Simulation summary

A V_Hf (q = 0) center in rocksalt HfN (space group Fm-3m, cubic) (32-atom cell, N-rich growth conditions) was studied in DFT (PBE) (remark: doubtful), where its E_f equals -1.60 eV.